Simulation summary

Crystal	Symmetry	System	Theory	Remark	Result
tetragonal SrTiO3	I4/mcm	vacancy of O next to a vacancy of Sr, charge +1, spin 1/2, on the O site with 4 Sr and 2 Ti at a mean 2.49 Å, about C1 symmetry, nucleus: Ti with 6 O at 1.80 to 2.30 Å, 2.3 Å from the atom with the most spin	HSE06	this charge is never the stable one; some of the distortion may be the host's own	isotropic HFCC of titanium-47 0.94 MHz; ⁴⁷Ti anisotropic hyperfine coupling b (A∥ = a + 2b) -0.35 MHz; nuclear quadrupole coupling constant C$_Q$ of ⁴⁷Ti 26.7 MHz; asymmetry parameter of the electric-field-gradient (EFG) tensor 0.22; spin-up minus spin-down electron count in the atom's Voronoi cell -0.005 electrons; N$_d$↑ − N$_d$↓ in the atom's PAW sphere -0.005 electrons
dissociation of adsorbed SiCl$_3$F into SiCl$_2$F* and Cl* on Si-terminated NbSi$_2$(10-12)	-	-	r2SCAN+rVV10//rev-vdW-DF2	the same calculation in rev-vdW-DF2 missed its lab check	activation energy (E$_a$) relative to the adsorbed reactant state 0.59 eV; apparent activation energy relative to the gas-phase reactant 0.20 eV
monoclinic P21/c HfO$_2$ with 6.25% cation-site Gd doping and 1.56% of O sites vacant for charge compensation	-	+1% biaxial strain relative to the polar phase's (111) plane, lowest-energy orientation for this phase, one Hf$_{30}$Gd$_2$O$_{63}$ SQS cell	PBEsol	not checked against measurements; the monoclinic phase is strongly distorted	pseudocubic short-axis length 5.087 Å; intermediate pseudo-cubic cell parameter 5.195 Å; longest pseudocubic axis 5.420 Å
gas-phase reaction Al(CH3)3 + Si(OCH3)(OSiH3)3 → Al(CH3O)(CH3)2 + Si(CH3)(OSiH3)3	-	second reactant: a molecular model of a methoxy group; surface modeled: silica	ωB97M-V//ωB97X-D3(BJ)	not checked against measurements	ΔH$_r$(T = 298 K) -35.1 kJ mol⁻¹; reaction Gibbs free energy (T = 100 °C, p = 1 bar) -30.5 kJ mol⁻¹; reaction Gibbs free energy (T = 200 °C, p = 1 bar) -30.3 kJ mol⁻¹; reaction Gibbs free energy (T = 300 °C, p = 1 bar) -30.2 kJ mol⁻¹; reaction Gibbs free energy (T = 400 °C, p = 1 bar) -30.3 kJ mol⁻¹
parallel bilayer of CdI2-type PbCl2 on InSe midway between AbbA BcA and AbbA CaB stacking	-	registry given bottom first, anions in caps, strained to a shared lattice constant a	HSE06-D3(BJ) on r2SCAN+rVV10 geometries	not checked against measurements; sensitive to the layer spacing, which this method didn't relax	energy measured from the AbbA BcA stacking sequence 20.22 meV per unit cell
AlClBr + Br⁺ + 2e⁻ channel in the electron ionization of gas-phase AlClBr$_2$	-	-	B2GP-PLYP-D3(BJ)//ωB97X-D3(BJ)	not checked against measurements	reaction threshold energy from thermochemistry at 0 K 15.84 eV
monoclinic InGaZnO$_4$	P2/m	substitutional N on the O site, Ga and Zn ordered in rows, charge +1, spin 1, on the O site with 2 Ga and 2 Zn at a mean 1.99 Å, about Cs symmetry, nucleus: In with 6 O at 2.15 to 2.25 Å, 3.12 Å from the atom with the most spin	HSE06	this charge is never the stable one; the isotropic part lacks core polarization	smallest-magnitude principal component of the indium-115 hyperfine interaction -23.2 MHz; indium-115 hyperfine tensor eigenvalue with the second-largest absolute value -23.4 MHz; largest-magnitude principal value of the ¹¹⁵In hyperfine tensor -23.8 MHz
bare Cu(111)	-	C atom (bonded to H and 2 C; one of 3 alike) of intact adsorbed pyridine, coverage 1.14 per nm²	r2SCAN ΔSCF on r2SCAN+rVV10 geometries	not checked against measurements	initial-state part of the C 1s shift (relative to C bonded to H and 2 C in gaseous pyridine, 1.39 and 1.39 Å from its heavy neighbours, after adding the adsorbate-free surface's work function) 1.65 eV
the reaction CH2N* → CH2* + N* on Si-terminated Mo5Si3(110)	-	-	RPBE//rev-vdW-DF2	not checked against measurements	energy of reaction with all species adsorbed separately -0.30 eV
cubic Si	Fd-3m	Si primary knock-on atom (PKA), PKA bonded to 4 Si, 144-atom supercell, T = 0 K, recoil about 3° off [210] and 38° from the direction to a bonded neighbor, impact parameter 1.4 Å with the Si atom 3.6 Å ahead	r2SCAN molecular dynamics	not checked against measurements; may be too low, as the damage wasn't relaxed; from the kinematics of one head-on collision with a free atom	E$_{min}$ of Xe ions to transfer E$_d$ (any surviving defect) 28.2 eV; E$_{min}$ of electrons to transfer E$_d$ (any surviving defect) 179 keV
Si–Ru pair (neutral atoms, isolated)	-	lowest electronic state obtained, classical binary collision, repulsive part of the potential only, ruthenium on silicon at rest, incident energy in the lab frame	scalar-relativistic r2SCAN	not checked against measurements	nuclear contribution to the stopping cross section at 460 eV 563 eV Å²; nuclear contribution to the stopping cross section at 1380 eV 1050 eV Å²; nuclear contribution to the stopping cross section at 4599 eV 1750 eV Å²; nuclear contribution to the stopping cross section at 13796 eV 2530 eV Å²
zinc-blende Si$_{0.5}$Ge$_{0.5}$	F-43m	P–P defect pair ($\mathrm{P_{Si}}$–$\mathrm{P_{Ge}}$), ordered phase of the alloy, minimum-energy defect configuration at each q	HSE06	not checked against measurements	(+1/0) level relative to the valence band maximum 0.49 eV; rate of change with pressure of E$_T$ − E$_V$ for the (+1/0) level 10 meV/GPa; linear pressure coefficient of E$_{CBM}$ − ε(+1/0) -27 meV/GPa
gaseous IrMe2	-	name: dimethyliridium	B2GP-PLYP-D3(BJ)//ωB97X-D3(BJ)	not checked against measurements	IE_v 7.99 eV; adiabatic ionization potential 7.92 eV; vertical electron affinity 1.07 eV
TiCl⁻ + NH$_3$ channel of dissociative attachment to TiCl(NH$_3$) in the gas phase	-	-	B2GP-PLYP-D3(BJ)//ωB97X-D3(BJ)	not checked against measurements; a ground state's spin is unsure	reaction threshold energy from thermochemistry at 0 K -0.04 eV
OH-terminated anatase TiO$_2$(001) with 4.7 terminal OH groups per nm²	-	reaction O-H* + HfCl4 → O-HfCl3* + HCl (first ligand exchange), surface supercell of 1.28 nm²	RPBE//r2SCAN+rVV10	not checked against measurements	energy of adsorption before reaction, with negative values for bound states 0.51 eV; energy change on going from the separated reactants to the separated products 0.17 eV; product-complex energy relative to the separated reactants (products adsorbed, not yet desorbed) 0.26 eV; desorption energy E$_{des}$ (gaseous product) -0.09 eV
gas-phase dissociative ionization e⁻ + B(NMe3) → B⁺ + NMe3 + 2 e⁻	-	-	PBE0-D3(BJ)//ωB97X-D3(BJ)	not checked against measurements	reaction threshold energy from thermochemistry at 0 K 9.73 eV